Computed values

At the PET-OMat-S (machine-learned potential) level, zircon-type LuVO4 (I41/amd) (+4.5% uniaxial strain along [001]) shows a lowest optical phonon at the zone centre (negative if imaginary) of 76.00 cm⁻¹.
According to DFT (PBE), Ho3Co2Si3 (Cmcm, No. 63) has a volume of 17.9 Å³ per atom.
According to DFT (PBE), HfZr3TiN5 (Cm, No. 8) (uniaxial strain ε = -2.4% along [001]) has a density of states within about 0.2 eV of the Fermi level of 0.353 states/eV per atom.
At the WC level, SrCaZrTiO6 (P4_2/m, No. 84) (remark: doubtful: it includes the strain energy of another functional's geometry) shows an energy relative to the I-4 order of 6.411 meV/atom.
According to DFT (PBEsol), half-Heusler MgAuSn (F-43m) has an energy of formation of -0.49 eV per atom.
According to DFT (PBEsol), NbMoN2 (P-6m2) has an energy of formation of -0.89 eV per atom.
According to PBE+D3(BJ), InGaSe2 (P-3m1, No. 164) has a lowest optical phonon at the zone centre (negative if imaginary) of 17.81 cm⁻¹.
According to DFT (PBEsol), a freestanding sheet of WMoS2Te2 (strained +2% along both in-plane axes) has a calculated smallest direct gap of 1.209 eV.
At the DFT-LDA level, Ca2HgSb (Fm-3m, No. 225) (remark: without LO-TO splitting) shows a top optical phonon of 190 cm⁻¹.
At the SevenNet-l3i5 (machine-learned potential) level, CrTaSe4 (Cmmm) (remark: without LO-TO splitting) shows a top optical phonon of 243 cm⁻¹.
At the DFT (PBE) level, PbSiGe6 (Amm2, No. 38) shows a lattice constant a of 4.148 Å, a lattice constant b of 8.331 Å, a lattice constant c of 11.84 Å, a density of 5.446 g/cm³, a mean distance to the nearest neighbour of 2.523 Å and a shortest distance from Si to its first shell of neighbours of 2.523 Å.
According to PET-OMat-S+D3(BJ) (machine-learned potential), MoSeS (P-3m1) has a volume of 18.6 Å³ per atom.